Li2B3C3 (P63/mcm) | r²SCAN | bulk modulus 137 GPa
monoclinic Cu₅S₃ (C2/m, #12), (201) slab | GGA-PBEsol | E_vac − EF 5.42 eV
monoclinic LaN₂ (C2/c, #15), (111) slab | r²SCAN | r2SCAN molecular adsorption energy of H₂ -0.13 eV
monoclinic BaBiInO₆Sr (Pc, #7), (100) slab | r²SCAN | γ_surf 1.19 J/m²